Relaxed structures from a DFT study of Ni on Ga's site at the As core of the 90° Shockley partial in GaAs (F-43m)

They can include metastable forms and reference structures, such as a clean host or a free molecule. Learned potentials proposed many of the starting structures, and made any amorphous part.

The defect in the dipole's cell (As288Ga287Ni, net moment 1 μB), relaxed in r2SCAN:
576
Lattice="19.6274 -19.6999 0.0151 21.968 19.6999 -0.0305 0 0 16.0337" pbc="T T T"
Ga 22.72 -15.992 0.008
As 22.622 -13.536 0.006
Ga 17.998 -12.708 0.008
As 10.982 -10.253 0.017
As 17.969 -10.248 0.006
Ga 20.288 -9.431 0.005
As 20.325 -6.972 0.007
As 27.202 -6.986 0.003
Ga 29.505 -6.187 0.023
Ga 8.598 -6.123 0.014
Ga 15.702 -6.141 0
Ga 22.644 -6.148 0.005
As 36.214 -3.783 -0.006
As 8.505 -3.661 0.015
As 15.829 -3.683 -0.003
As 22.768 -3.69 0.004
As 29.561 -3.736 0.023
Ga 3.809 -2.869 0.011
Ga 18.19 -2.868 0.003
Ga 25.091 -2.858 0.003
As 18.53 -0.423 0.002
Ga 1.106 0.419 0.014
As 35.439 2.835 0.002
As 21.147 2.872 -0.003
As 14.357 3.002 -0.006
Ga 23.484 3.704 -0.003
Ga 37.746 3.711 -0.018
Ga 16.644 3.754 0
As 30.61 6.092 0.024
As 16.711 6.189 0.007
As 23.588 6.161 -0.002
Ga 19.007 6.994 -0.001
Ga 25.922 6.968 0.003
Ga 32.939 6.955 -0.002
As 12.132 9.417 -0.008
As 19.024 9.44 0.004
As 25.951 9.432 -0.003
Ga 14.427 10.219 0.031
Ga 21.322 10.265 -0.006
Ga 28.278 10.253 0.008
As 21.28 12.721 -0.01
As 28.249 12.722 -0.009
Ga 16.68 13.476 -0.007
Ga 23.584 13.542 -0.014
As 23.472 15.999 -0.024
Ga 18.838 16.802 -0.02
As 3.455 -0.416 0.068
Ga 7.901 0.414 0.063
Ga 30.625 3.597 0.106
As 14.396 12.658 0.076
Ga 31.857 -2.943 0.217
Ga 13.894 0.62 0.257
As 32.332 -0.535 0.737
Ga 11.634 0.615 1.318
As 34.675 -0.597 1.724
Ga 12.176 -6.057 1.944
As 12.238 -3.571 1.856
Ga 24.336 0.42 1.935
As 10.969 2.935 1.899
Ga 8.703 7.017 1.949
As 16.978 -16.815 2.005
Ga 19.281 -15.984 2.011
As 19.168 -13.531 2.009
As 26.045 -13.501 1.989
Ga 14.465 -12.748 2.011
Ga 21.472 -12.711 2.008
As 14.466 -10.263 2.006
As 21.439 -10.256 2.007
As 28.307 -10.253 1.992
Ga 30.615 -9.496 2.005
Ga 9.818 -9.397 2.026
Ga 16.799 -9.434 2.013
Ga 23.741 -9.428 2.008
As 30.602 -7.071 2.013
As 16.84 -6.964 2.018
As 23.773 -6.977 2.007
As 9.828 -6.902 2.013
Ga 19.177 -6.152 2.012
Ga 26.079 -6.164 2.005
As 5.024 -3.673 2.023
As 19.305 -3.691 2.018
As 26.179 -3.71 2.003
Ga 35.072 -3.01 2.006
Ga 21.644 -2.857 2.004
Ga 28.478 -2.882 2.021
Ga 14.679 -2.816 1.981
As 28.966 -0.466 1.983
As 21.973 -0.41 1.985
Ga 17.495 0.422 2.028
Ga 39.265 0.432 1.968
As 4.237 2.875 1.997
As 17.718 2.875 2.005
As 24.649 2.869 1.988
Ga 34.093 3.559 1.993
Ga 20.027 3.701 2.003
Ga 27.034 3.653 1.998
Ga 6.489 3.76 1.961
Ga 13.214 3.824 1.974
As 27.098 6.128 1.999
As 34.103 6.069 1.987
As 13.27 6.242 2.004
As 20.131 6.156 2.003
Ga 29.449 6.928 2.036
Ga 15.576 6.991 2.012
Ga 22.442 6.986 2.002
As 15.58 9.426 2.027
As 22.474 9.444 2
As 29.466 9.422 2.01
Ga 17.871 10.246 2.008
Ga 24.791 10.267 1.999
As 17.828 12.693 2.006
As 24.762 12.729 1.993
Ga 20.114 13.527 1.995
Ga 27.08 13.563 1.998
As 20 15.98 1.982
Ga 22.281 16.816 1.977
As 21.96 19.274 1.979
Ga 32.877 -6.26 2.116
Ga 7.343 -2.801 2.06
As 15.196 -0.4 2.063
Ga 4.641 0.428 2.06
As 31.728 2.637 2.095
As 7.028 -0.345 2.2
As 32.817 -3.828 2.25
Ni 31.166 0.312 2.546
As 11.758 -0.365 3.652
Ga 11.18 -2.76 3.914
As 38.063 -0.425 3.91
Ga 27.691 0.374 3.874
Ga 35.664 0.414 3.854
Ga 9.858 3.809 3.93
As 9.846 6.238 3.946
As 20.437 -16.822 4.013
Ga 22.726 -15.989 4.017
As 15.673 -13.544 4.01
As 22.617 -13.541 4.013
Ga 17.993 -12.719 4.011
Ga 24.907 -12.716 4.008
As 10.982 -10.269 4.022
As 17.969 -10.259 4.011
As 24.865 -10.272 4.009
Ga 27.16 -9.471 4.001
Ga 13.302 -9.393 4.002
Ga 20.288 -9.44 4.011
As 20.326 -6.982 4.01
As 27.16 -7.039 4.01
As 13.323 -6.901 3.982
Ga 29.468 -6.316 4.017
Ga 22.64 -6.152 4.008
Ga 15.679 -6.112 4.019
Ga 8.672 -6.013 4.024
As 29.452 -3.906 4.007
As 36.223 -3.757 4.022
As 22.76 -3.698 4.005
As 15.776 -3.643 4.03
As 8.695 -3.501 4.028
Ga 3.784 -2.882 4.015
Ga 25.077 -2.872 3.997
Ga 18.16 -2.85 4.018
As 3.446 -0.425 4.014
As 25.366 -0.425 3.966
Ga 1.123 0.423 3.991
Ga 20.873 0.422 4.019
As 28.169 2.807 4.021
As 14.29 2.879 3.961
As 21.159 2.872 4.003
As 35.402 2.86 3.973
As 7.574 2.997 3.988
Ga 16.587 3.692 4.004
Ga 23.497 3.699 3.993
Ga 37.737 3.695 3.969
As 16.683 6.145 4.013
As 23.601 6.162 3.999
Ga 32.937 6.933 3.996
Ga 12.138 7.024 4.006
Ga 18.986 6.965 4.006
Ga 25.936 6.978 3.997
As 12.128 9.449 4.012
As 19.012 9.417 4.007
As 25.973 9.451 3.998
Ga 14.436 10.209 4.036
Ga 21.311 10.251 4.004
Ga 28.305 10.291 4.005
As 21.271 12.707 3.998
As 28.307 12.779 3.995
Ga 16.681 13.494 4.015
Ga 23.573 13.53 3.994
As 23.454 15.986 3.983
Ga 18.839 16.825 3.975
As 18.517 -0.405 4.071
Ga 14.059 0.411 4.054
Ga 30.608 3.538 4.074
As 30.608 6.056 4.053
As 14.414 12.638 4.073
Ga 31.642 -2.975 4.272
Ga 8.061 0.61 4.274
As 31.08 -0.577 4.772
Ga 10.316 0.607 5.338
As 28.81 -0.636 5.796
As 34.762 -0.48 5.916
Ga 39.241 0.42 5.92
As 10.944 2.928 5.911
As 16.954 -16.824 6.008
Ga 19.264 -15.996 6.015
As 19.157 -13.541 6.019
As 26.044 -13.501 6.025
Ga 14.502 -12.707 6.014
Ga 21.464 -12.722 6.019
As 21.428 -10.267 6.018
As 28.308 -10.256 6.005
As 14.483 -10.237 6.003
Ga 30.61 -9.477 6.033
Ga 9.817 -9.403 6.024
Ga 16.813 -9.425 6.013
Ga 23.729 -9.443 6.012
As 30.603 -7.05 6.042
As 16.852 -6.964 6.009
As 23.75 -6.996 6.015
As 9.828 -6.908 6.025
Ga 19.186 -6.151 6.013
Ga 26.054 -6.204 6.014
Ga 12.173 -6.059 6.006
As 26.114 -3.763 6.016
As 5 -3.702 6.011
As 19.314 -3.695 6.01
As 12.227 -3.568 6.003
Ga 28.411 -3.034 5.997
Ga 21.653 -2.863 6.01
Ga 35.071 -2.938 6.015
Ga 7.309 -2.823 6.012
As 21.988 -0.417 6.015
Ga 4.476 0.425 6.045
Ga 24.316 0.433 5.988
As 4.233 2.882 6.008
As 17.699 2.869 6.012
As 24.629 2.878 6.006
Ga 13.235 3.724 5.973
Ga 20.021 3.69 6.005
Ga 26.994 3.684 5.989
Ga 34.228 3.676 6.024
Ga 6.497 3.761 6.018
As 20.127 6.149 6.009
As 27.084 6.148 6.008
As 34.151 6.144 6.002
As 13.258 6.17 5.994
Ga 29.433 6.947 6.027
Ga 8.707 7.008 5.967
Ga 15.557 6.968 6.018
Ga 22.441 6.974 6.003
As 15.572 9.409 6.037
As 22.471 9.434 6.005
As 29.461 9.433 6.013
Ga 17.868 10.227 6.01
Ga 24.788 10.252 6.001
As 17.835 12.672 6.006
As 24.752 12.714 5.996
Ga 20.114 13.531 5.999
Ga 27.069 13.54 5.993
As 20 15.989 5.983
Ga 22.283 16.825 5.985
As 21.972 19.285 5.96
Ga 32.897 -6.279 6.092
Ga 14.639 -2.787 6.056
As 6.764 -0.407 6.094
Ga 17.331 0.425 6.07
As 31.909 2.804 6.141
As 32.86 -3.85 6.17
As 14.934 -0.335 6.197
Ga 32.519 0.407 6.461
As 10.193 -0.392 7.655
Ga 10.82 -2.785 7.914
As 25.493 -0.422 7.947
Ga 27.888 0.406 7.902
Ga 35.92 0.386 7.87
Ga 9.872 3.777 7.929
As 20.43 -16.824 8.021
Ga 22.72 -15.992 8.024
As 15.677 -13.533 8.022
As 22.622 -13.537 8.022
Ga 17.997 -12.71 8.025
Ga 24.903 -12.676 8.017
As 10.98 -10.258 8.033
As 17.967 -10.25 8.023
As 24.878 -10.235 8.017
Ga 13.312 -9.42 8.012
Ga 20.286 -9.433 8.022
Ga 27.182 -9.434 8.009
As 20.322 -6.974 8.023
As 27.201 -6.989 8.019
As 13.353 -6.944 7.99
Ga 22.639 -6.151 8.021
Ga 29.506 -6.199 8.04
Ga 8.597 -6.124 8.03
Ga 15.702 -6.142 8.017
As 36.224 -3.793 8.002
As 8.505 -3.662 8.032
As 15.828 -3.684 8.014
As 22.759 -3.692 8.021
As 29.561 -3.746 8.036
Ga 3.809 -2.87 8.026
Ga 18.189 -2.868 8.019
Ga 25.079 -2.863 8.015
As 18.532 -0.423 8.019
As 38.222 -0.437 7.96
Ga 1.107 0.418 8.027
Ga 20.859 0.423 8.001
As 28.186 2.848 7.982
As 35.444 2.823 8.011
As 7.627 2.886 7.999
As 21.147 2.872 8.013
As 14.358 3.002 8.011
Ga 23.483 3.704 8.008
Ga 37.752 3.708 7.999
Ga 16.645 3.755 8.016
As 30.603 6.096 8.039
As 9.84 6.208 7.965
As 16.711 6.19 8.023
As 23.588 6.16 8.013
Ga 32.939 6.949 8.008
Ga 12.139 6.985 7.996
Ga 19.008 6.993 8.015
Ga 25.921 6.968 8.013
As 12.133 9.413 8.007
As 19.023 9.44 8.018
As 25.951 9.432 8.012
Ga 14.43 10.211 8.044
Ga 28.278 10.25 8.018
Ga 21.322 10.264 8.009
As 21.28 12.72 8.004
As 28.249 12.719 8.005
Ga 16.686 13.467 8.007
Ga 23.583 13.541 8.001
As 23.472 15.998 7.99
Ga 18.845 16.799 7.993
As 3.455 -0.417 8.083
Ga 7.9 0.413 8.079
Ga 30.592 3.607 8.085
As 14.401 12.648 8.085
Ga 31.874 -3.014 8.234
Ga 13.896 0.619 8.275
As 32.434 -0.629 8.751
Ga 11.635 0.614 9.332
As 34.729 -0.619 9.759
As 12.238 -3.57 9.873
As 10.969 2.934 9.916
As 16.983 -16.816 10.021
Ga 19.284 -15.984 10.027
As 19.169 -13.532 10.026
As 26.044 -13.503 10.006
Ga 14.468 -12.748 10.028
Ga 21.473 -12.712 10.024
As 14.465 -10.263 10.023
As 21.438 -10.257 10.023
As 28.306 -10.257 10.009
Ga 30.616 -9.505 10.022
Ga 9.818 -9.396 10.041
Ga 16.799 -9.434 10.03
Ga 23.74 -9.43 10.024
As 30.605 -7.081 10.03
As 16.839 -6.965 10.035
As 23.768 -6.979 10.024
As 9.828 -6.901 10.03
Ga 19.176 -6.152 10.03
Ga 26.074 -6.172 10.021
Ga 12.177 -6.056 9.96
As 5.023 -3.675 10.039
As 19.303 -3.691 10.036
As 26.165 -3.717 10.019
Ga 35.105 -3.038 10.025
Ga 21.641 -2.858 10.023
Ga 28.472 -2.932 10.036
Ga 14.679 -2.814 9.998
As 28.785 -0.476 9.971
As 21.968 -0.41 10.006
Ga 17.498 0.422 10.046
Ga 24.325 0.425 9.956
Ga 39.274 0.431 9.98
As 4.236 2.873 10.014
As 17.719 2.876 10.022
As 24.641 2.872 10.006
Ga 34.152 3.566 10.017
Ga 20.028 3.701 10.021
Ga 27.019 3.663 10.014
Ga 6.489 3.759 9.977
Ga 13.214 3.824 9.99
As 27.092 6.135 10.016
As 34.1 6.07 10.006
As 13.271 6.241 10.021
As 20.131 6.156 10.02
Ga 29.44 6.938 10.049
Ga 8.702 7.014 9.965
Ga 15.577 6.989 10.029
Ga 22.443 6.985 10.018
As 15.58 9.424 10.044
As 22.474 9.444 10.016
As 29.464 9.427 10.025
Ga 17.872 10.243 10.025
Ga 24.791 10.265 10.015
As 17.831 12.689 10.023
As 24.761 12.728 10.009
Ga 20.116 13.524 10.011
Ga 27.079 13.561 10.013
As 20.004 15.978 9.998
Ga 22.283 16.814 9.994
As 21.965 19.272 9.994
Ga 32.891 -6.299 10.135
Ga 7.343 -2.802 10.076
As 15.198 -0.4 10.08
Ga 4.64 0.427 10.076
As 31.707 2.768 10.144
As 7.027 -0.346 10.216
As 32.853 -3.872 10.259
Ga 31.033 0.391 10.473
As 11.757 -0.364 11.667
Ga 11.179 -2.759 11.931
As 38.083 -0.429 11.925
Ga 27.655 0.4 11.935
Ga 35.697 0.413 11.891
Ga 9.858 3.808 11.946
As 20.438 -16.823 12.031
Ga 22.727 -15.99 12.034
As 15.676 -13.543 12.028
As 22.617 -13.541 12.029
Ga 17.996 -12.718 12.028
Ga 24.907 -12.717 12.025
As 10.982 -10.264 12.039
As 17.971 -10.258 12.028
As 24.865 -10.273 12.026
Ga 27.16 -9.474 12.017
Ga 13.303 -9.391 12.02
Ga 20.289 -9.439 12.028
As 20.327 -6.981 12.028
As 27.158 -7.042 12.026
As 13.323 -6.9 11.999
Ga 29.468 -6.329 12.033
Ga 22.641 -6.151 12.026
Ga 15.68 -6.111 12.037
Ga 8.672 -6.012 12.04
As 29.459 -3.917 12.025
As 36.235 -3.768 12.05
As 22.76 -3.696 12.023
As 15.777 -3.643 12.048
As 8.695 -3.501 12.044
Ga 3.784 -2.883 12.032
Ga 25.078 -2.874 12.021
Ga 18.16 -2.849 12.036
As 3.447 -0.426 12.032
As 25.35 -0.421 11.996
Ga 1.124 0.423 12.009
Ga 20.875 0.423 12.043
As 28.156 2.826 12.043
As 14.29 2.879 11.978
As 21.159 2.873 12.022
As 35.418 2.856 12.004
As 7.574 2.996 12.004
Ga 16.588 3.693 12.021
Ga 23.497 3.7 12.016
Ga 37.752 3.698 11.988
As 16.684 6.146 12.032
As 9.846 6.236 11.963
As 23.6 6.162 12.018
Ga 32.941 6.94 12.02
Ga 12.138 7.022 12.023
Ga 18.986 6.965 12.024
Ga 25.934 6.98 12.02
As 12.129 9.447 12.03
As 19.012 9.417 12.025
As 25.972 9.452 12.016
Ga 21.311 10.251 12.021
Ga 28.303 10.293 12.023
As 21.271 12.707 12.016
As 28.306 12.78 12.012
Ga 16.687 13.484 12.036
Ga 23.573 13.53 12.011
As 23.454 15.985 12.002
Ga 18.849 16.819 11.995
As 18.519 -0.405 12.09
Ga 14.059 0.411 12.07
Ga 30.58 3.608 12.145
As 30.598 6.096 12.081
Ga 14.439 10.201 12.058
As 14.42 12.628 12.101
Ga 31.67 -3.041 12.263
Ga 8.059 0.609 12.29
As 31.156 -0.638 12.784
Ga 10.315 0.607 13.355
As 28.863 -0.619 13.796
As 34.779 -0.479 13.932
Ga 39.244 0.421 13.944
As 10.943 2.928 13.928
As 16.958 -16.823 14.029
Ga 19.268 -15.995 14.033
As 19.159 -13.539 14.036
As 26.044 -13.501 14.042
Ga 14.505 -12.704 14.032
Ga 21.466 -12.72 14.036
As 21.431 -10.265 14.035
As 28.309 -10.255 14.022
As 14.484 -10.234 14.02
Ga 9.818 -9.399 14.043
Ga 16.815 -9.423 14.031
Ga 23.732 -9.44 14.028
As 16.854 -6.962 14.027
As 23.756 -6.991 14.032
As 9.828 -6.905 14.042
Ga 26.061 -6.197 14.032
Ga 12.173 -6.058 14.023
Ga 19.188 -6.15 14.031
As 26.129 -3.752 14.033
As 5 -3.701 14.029
As 19.317 -3.694 14.028
As 12.227 -3.567 14.02
Ga 28.431 -3.023 14.014
Ga 21.655 -2.862 14.031
Ga 35.071 -2.938 14.033
Ga 7.309 -2.823 14.029
As 21.993 -0.416 14.039
Ga 24.325 0.434 14.031
As 4.233 2.882 14.026
As 17.699 2.869 14.03
As 24.63 2.88 14.029
Ga 13.234 3.724 13.99
Ga 20.021 3.691 14.024
Ga 26.995 3.683 14.033
Ga 34.231 3.684 14.046
Ga 6.497 3.762 14.034
As 20.126 6.149 14.027
As 27.085 6.149 14.032
As 13.258 6.17 14.012
As 34.154 6.15 14.023
Ga 8.708 7.008 13.983
Ga 15.557 6.968 14.038
Ga 22.441 6.975 14.023
As 22.472 9.434 14.023
As 29.459 9.443 14.035
Ga 17.869 10.227 14.031
Ga 24.788 10.253 14.021
As 17.836 12.672 14.031
As 24.753 12.714 14.014
Ga 20.114 13.531 14.019
Ga 27.069 13.541 14.011
As 20.001 15.989 14.007
Ga 22.284 16.824 14.005
As 21.974 19.285 13.979
Ga 30.611 -9.476 14.05
As 30.603 -7.049 14.061
Ga 32.896 -6.274 14.115
Ga 14.639 -2.786 14.073
As 6.765 -0.407 14.113
Ga 4.475 0.425 14.062
Ga 17.33 0.425 14.088
Ga 29.429 6.962 14.065
As 15.573 9.408 14.06
As 32.857 -3.843 14.203
As 14.933 -0.335 14.213
As 31.91 2.819 14.153
Ga 32.551 0.431 14.483
As 10.194 -0.392 15.673
Ga 10.821 -2.785 15.932
Ga 35.913 0.398 15.898
Ga 9.872 3.778 15.946
As 20.43 -16.823 16.04
As 15.679 -13.53 16.04
Ga 24.904 -12.675 16.034
As 24.878 -10.233 16.034
Ga 13.313 -9.418 16.029
Ga 27.182 -9.431 16.025
As 13.354 -6.942 16.006
As 25.535 -0.423 15.972
As 38.215 -0.434 15.98
Ga 20.857 0.424 16.021
Ga 27.963 0.388 15.989
As 28.212 2.84 16.006
As 7.627 2.887 16.016
As 9.841 6.21 15.982
Ga 12.139 6.987 16.013
